We ran DFT-r2SCAN on BeHg$_4$SSe$_4$ [R3m] and found that its frequency of the lowest Γ-point optical mode (negative values denote imaginary frequencies) is 14.55 1/cm.
When Ga$_4$N$_3$As [P3m1] (-3% [1$\bar{1}$00] uniaxial strain) is calculated with PET-MAD-S 1.6 (machine-learned potential) (remark: without LO-TO splitting), the highest Γ-point phonon frequency is 662 1/cm.
We ran AK13 on BeCd$_4$SeTe$_4$ [Imm2] and found that its orientationally averaged effective hole mass (harmonic average) is 0.374 mₑ.
When the barium magnesium oxide BaMg$_2$O$_3$ [Immm] is calculated with DFT-r2SCAN, the volume per atom is 13.2 Å³/atom.
When Al2STe2 [I41md] is calculated with DFT-r2SCAN, the volume per atom is 34.5 Å³/atom.
We ran PET-OMat-S (machine-learned potential) on intermetallic NaMgLa$_2$ [Pmm2] and found that its bulk modulus is 20 GPa.
We ran DFT-PBEsol on Au2HgCl2Br2 [C2] (on the lattice of Ag2HgCl2Br2) (remark: without LO-TO splitting) and found that its highest Γ-point phonon frequency is 318 1/cm.
When Sn$_2$SeS [C2/m] is calculated with r2SCAN+SOC (remark: doubtful: it includes the strain energy of another functional's geometry), the formation energy per atom is -0.39 eV atom⁻¹.